Computed values

crystal	symmetry	system	method	remark	result
sphalerite ZnTe	-	Re atom occupying a Zn lattice site (ReZn)	r²SCAN+rVV10 with HSE06 band edges	-	zero phonon line (electron capture at charge +1) 1.16 eV; relaxation energy (electron capture at charge +1) 0.24 eV; mean phonon energy (electron capture at charge +1) 16 meV; lower bound on the Huang Rhys factor (electron capture at charge +1) 15.0; classical barrier to nonradiative capture (electron capture at charge +1) 0.90 eV; emission width at 300 K (electron capture at charge +1) 0.26 eV
rhombohedral YOF	R-3m	W atom occupying an Y lattice site (WY)	r²SCAN with HSE06 band edges	-	zero phonon line (hole capture at charge +1) 3.37 eV; relaxation energy (hole capture at charge +1) 1.34 eV; mean phonon energy (hole capture at charge +1) 71 meV; lower bound on the Huang Rhys factor (hole capture at charge +1) 18.8; classical barrier to nonradiative capture (hole capture at charge +1) 0.77 eV; emission width at 300 K (hole capture at charge +1) 0.77 eV
monoclinic As2Se3	P21/c	Sb atom occupying a Se lattice site (SbSe), site 4e (2 × As, mean bond length 2.45 Å)	r²SCAN+rVV10 with HSE06 band edges	this method missed its lab check on levels	zero phonon line (hole capture at charge -1) 1.02 eV; relaxation energy (hole capture at charge -1) 0.14 eV; mean phonon energy (hole capture at charge -1) 19 meV; lower bound on the Huang Rhys factor (hole capture at charge -1) 7.3; classical barrier to nonradiative capture (hole capture at charge -1) 1.36 eV; emission width at 300 K (hole capture at charge -1) 0.21 eV
diamond cubic Si	Fd-3m	K substitutional (KSi)	r²SCAN with HSE06 band edges	-	zero phonon line (electron capture at charge +1) 0.57 eV; relaxation energy (electron capture at charge +1) 0.13 eV; mean phonon energy (electron capture at charge +1) 28 meV; classical barrier to nonradiative capture (electron capture at charge +1) 0.40 eV; emission width at 300 K (electron capture at charge +1) 0.20 eV
zinc-blende InP	-	Sb atom occupying an In lattice site (SbIn)	r²SCAN+rVV10 with HSE06 band edges	-	zero phonon line (hole capture at charge +1) 0.72 eV; relaxation energy (hole capture at charge +1) 0.30 eV; mean phonon energy (hole capture at charge +1) 31 meV; lower bound on the Huang Rhys factor (hole capture at charge +1) 9.7; classical barrier to nonradiative capture (hole capture at charge +1) 0.15 eV; emission width at 300 K (hole capture at charge +1) 0.31 eV
α-Ga2O3	R-3c	Y on Ga's site	DD-RSH-CAM	-	zero phonon line (electron capture at charge +1) 4.46 eV; relaxation energy (electron capture at charge +1) 1.62 eV; mean phonon energy (electron capture at charge +1) 53 meV; lower bound on the Huang Rhys factor (electron capture at charge +1) 30.6; classical barrier to nonradiative capture (electron capture at charge +1) 1.25 eV; emission peak if radiative (electron capture at charge +1) 2.84 eV
C	Fd-3m	Si interstitial defect (Si(i))	DD-RSH-CAM	a lower state may be missing; not converged with the cell's size; this method missed its lab check on levels	zero phonon line (hole capture at charge -1) 3.11 eV; relaxation energy (hole capture at charge -1) 0.20 eV; mean phonon energy (hole capture at charge -1) 135 meV; lower bound on the Huang Rhys factor (hole capture at charge -1) 1.5; classical barrier to nonradiative capture (hole capture at charge -1) 10.45 eV; emission peak if radiative (hole capture at charge -1) 2.91 eV
ZnInGaO4	R3m	Co on Ga's site	r²SCAN with HSE06 band edges	this method missed its lab check on levels	zero phonon line (electron capture at charge +1) 1.85 eV; relaxation energy (electron capture at charge +1) 1.07 eV; mean phonon energy (electron capture at charge +1) 50 meV; lower bound on the Huang Rhys factor (electron capture at charge +1) 21.6; classical barrier to nonradiative capture (electron capture at charge +1) 0.14 eV; emission width at 300 K (electron capture at charge +1) 0.63 eV